With DD-PBE0 on HSE06 geometries, we obtain for Sc on Zr's site next to a vacancy of O in monoclinic ZrO2 (P21/c) (charge +2, spin 1/2, on the O site with 3 Zr at a mean 2.09 Å, about C1 symmetry, nucleus: Zr with 7 O at 2.04 to 2.28 Å, 4.66 Å from the atom with the most spin) an e²qQ/h (⁹¹Zr) of -25.3 MHz and a local spin population from Voronoi analysis of 0.002 electrons.